Computed values

| Crystal | System | Functional | Remark | (-/+) CTL below the CBM [eV] |
|---|---|---|---|---|
| F_O defect in amorphous InGaZnO4 | first coordination shell of the O site before defect formation: Ga 1.86 Å, In 2.17 Å, Zn 2.18 Å, Zn 2.19 Å | DFT (r2SCAN) | a learned potential made the glass; not checked against measurements; one site in one model; in a larger cell the conduction band may take its electrons | -0.74 |